With DFT (r2SCAN), we obtain for trigonal Mn7NiSn (space group P3m1, trigonal) a strain at the best simple match to Co(0001) that keeps its symmetry of 1.8 %.